[r2SCAN+U+rVV10] triclinic H1 O3 V1 (P1̄, #2): bulk modulus = 39 GPa
[r2SCAN] trigonal K2 N3 O6 Zr6 (P3̄1m, #162): bulk modulus = 117 GPa
[r2SCAN+rVV10] skutterudite CoAs3 (Im-3): bulk modulus = 128 GPa [measured: bulk modulus = 101 GPa (skutterudite)]
[r2SCAN] cubic Ti₇Pt₈ZnSi₈ (titanium platinum zinc silicide) (F4̄3m, #216): bulk modulus = 175 GPa
[r2SCAN] orthorhombic intermetallic La₂ThScNi₂ (Pmm2, #25): bulk modulus = 48 GPa
[r2SCAN+rVV10] trigonal As1 Ge1 In1 O6 (P321, #150): bulk modulus = 218 GPa
[r2SCAN] monoclinic Mn₂FeNiGe₂ (manganese iron nickel germanide) (P2₁/m, #11): bulk modulus = 119 GPa
[r2SCAN+rVV10] BaSr2Ge4Se (I4/mcm): bulk modulus = 41 GPa
[PBEsol] rhombohedral intermetallic Zr₂VAl₃ (R3̄m, #166): bulk modulus = 123 GPa
[PBEsol] cubic intermetallic LuMn₂₆Co₂₇ (Pm3̄m, #221): bulk modulus = 218 GPa
[r2SCAN] Y10Pt5Bi (P4/nbm): bulk modulus = 71 GPa
[r2SCAN+rVV10] rhombohedral Na₃ScCl₆ (sodium scandium chloride) (R3̄, #148): bulk modulus = 27 GPa